Crystal & Space group & Case & Theory & DOS near EF (about ±0.4 eV) [states/eV per atom] \\
\hline
Hf8Zr2C7N & No. 6 & dopant pair: middle & HSE06 & 0.247 \\
La4PtSeS2 & No. 10 & I on the Se site, 1 in every 4 substituted & LDA & 0.685 \\
Mn5Si3-type Y5Si3 & - & Na on the Y site (15-fold site), 1 in every 20 substituted & GGA-PBEsol & 0.666 \\
Hf2MoGa5 & I4/mmm & neutral Ga vacancy (next to 8 Ga and 4 Hf), 32-atom cell & GGA-PBEsol & 0.488 \\